ScAlN2 (P4/mmm) | PET-OMAD-S (machine-learned potential) | G_VRH: 173.7 GPa | Young's modulus E in the Hill approximation: 407.2 GPa | elastic constant C11: 475.1 GPa | elastic constant C12: 45.45 GPa | elastic constant C13: 110.7 GPa | elastic constant C33: 380.1 GPa